First-principles data

## Na2MgGeS4 [I-42m]
BLYP+D3 results
computed minimum direct energy gap: 2.157 eV

## zinc titanium bromide (ZnTiBr6) [#148]
rSCAN results
computed minimum direct energy gap: 1.517 eV

## cesium hexafluoroiodate(V) [#166]
HSEsol results
computed minimum direct energy gap: 5.220 eV
optical transition energy (median): 9.595 eV

## sodium beryllium phosphide (NaBe4P3) [#166]
SCAN results
computed minimum direct energy gap: 2.358 eV

## HfZrN2O [#107]
DFT (r2SCAN) results
computed minimum direct energy gap: 2.526 eV

## rutile-type palladium(II) fluoride [#136], initial symmetry Pnnm
HSE12s results
remark: doubtful
computed minimum direct energy gap: 0.783 eV

## Rb2TeO2F4 [#87]
hybrid DFT (HSE06) results
computed minimum direct energy gap: 5.382 eV
optical transition energy (median): 14.91 eV

## ScB6As7 [#146], fixed AlB6As7 cell
hybrid DFT (HSE06) results
computed minimum direct energy gap: 2.328 eV

## C11H7N [#4], (001) plane strained biaxially by +0.75%
r2SCAN50 results
computed minimum direct energy gap: 5.796 eV

## Rb3AgH4 [Imm2]
DFT (r2SCAN) results
computed minimum direct energy gap: 2.571 eV

## indium bismuth selenide (InBiSe2) [#160], uniaxial [1-100] strain of +0.5%
hybrid DFT (HSE06) results
computed minimum direct energy gap: 0.613 eV
hole eff. mass (directional harmonic avg.): 0.262 m_e

## lanthanum indium copper telluride (LaInCu2Te4) [#10], fixed YInCu2Te4 cell
M08-HX results
computed minimum direct energy gap: 2.709 eV
optical transition energy (median): 6.163 eV

## Pb5S2SeTe2 [#107], (110) plane strained biaxially by +1%
r2SCANh results
computed minimum direct energy gap: 1.345 eV

## Li2YScTe4 [P2/m]
LMBJ results
computed minimum direct energy gap: 0.994 eV

## strontium bismuth oxide (SrBi2O4) [#12], at 3 gigapascals
rev-vdW-DF2 results
computed minimum direct energy gap: 2.484 eV

## Al2O3 [C2/m]
hybrid DFT (HSE06) results
computed minimum direct energy gap: 6.525 eV
observed: Al2O3 (sapphire, R-3c): band gap = 9.0 eV